{"formula": "isolated system of one neutral potassium atom and one neutral antimony atom", "case": "lowest-energy state found, separate α and β spatial orbitals", "xc": "scalar-relativistic LDA", "remark": "unlike r2SCAN's", "net number of unpaired spins at a separation of 0.25 Å": 2, "net number of unpaired spins at a separation of 0.6 Å": 2}
{"formula": "isolated system of one neutral potassium atom and one neutral bismuth atom", "case": "lowest-energy state found, separate α and β spatial orbitals", "xc": "scalar-relativistic r²SCAN", "net number of unpaired spins at a separation of 2.2 Å": 0.00, "net number of unpaired spins at a separation of 2.4 Å": 2, "net number of unpaired spins at a separation of 2.6 Å": 2, "net number of unpaired spins at a separation of 2.8 Å": 2, "net number of unpaired spins at a separation of 3 Å": 2}
{"formula": "isolated system of one neutral chlorine atom and one neutral technetium atom", "case": "lowest-energy state found, separate α and β spatial orbitals", "xc": "scalar-relativistic MP2", "remark": "unlike r2SCAN's", "net number of unpaired spins at a separation of 1.3 Å": 0.00, "net number of unpaired spins at a separation of 1.4 Å": 0.00}
{"formula": "isolated system of one neutral neon atom and one neutral yttrium atom", "case": "lowest-energy state found, separate α and β spatial orbitals", "xc": "scalar-relativistic r²SCAN", "net number of unpaired spins at a separation of 0.5 Å": 1, "net number of unpaired spins at a separation of 0.6 Å": 1, "net number of unpaired spins at a separation of 0.7 Å": 3, "net number of unpaired spins at a separation of 0.8 Å": 3, "net number of unpaired spins at a separation of 0.9 Å": 3, "net number of unpaired spins at a separation of 1 Å": 1}
{"formula": "isolated system of one neutral arsenic atom and one neutral tin atom", "case": "lowest-energy state found, separate α and β spatial orbitals", "xc": "scalar-relativistic Hartree-Fock", "remark": "unlike r2SCAN's", "net number of unpaired spins at a separation of 0.4 Å": 3}
{"formula": "isolated system of one neutral silicon atom and one neutral chromium atom", "case": "lowest-energy state found, separate α and β spatial orbitals", "xc": "scalar-relativistic CCSD(T)", "remark": "unlike r2SCAN's", "net number of unpaired spins at a separation of 0.8 Å": 2, "net number of unpaired spins at a separation of 1.1 Å": 2, "net number of unpaired spins at a separation of 1.2 Å": 2}
{"formula": "isolated system of one neutral rhodium atom and one neutral osmium atom", "case": "lowest-energy state found, separate α and β spatial orbitals", "xc": "scalar-relativistic MP2", "remark": "unlike r2SCAN's", "net number of unpaired spins at a separation of 1.8 Å": 1}
{"formula": "isolated system of one neutral tantalum atom and one neutral thallium atom", "case": "lowest-energy state found, separate α and β spatial orbitals", "xc": "scalar-relativistic CCSD(T)", "remark": "unlike r2SCAN's", "net number of unpaired spins at a separation of 1.8 Å": 0.00, "net number of unpaired spins at a separation of 2 Å": 0.00, "net number of unpaired spins at a separation of 2.2 Å": 0.00, "net number of unpaired spins at a separation of 2.4 Å": 4}